DFT results

CaLiN (R$\bar{3}$m) by DFT (r2SCAN) → magnetic moment 0.00 μB per atom
Ca5Pt2Bi (I4/mcm) by DFT (r2SCAN) → magnetic moment 0.00 μB per atom